When intermetallic Ca2Pt3CuAl4 (space group P-4m2) is calculated with DFT-r2SCAN, the lattice constant a is 4.292 Å and the lattice constant c is 10.07 Å.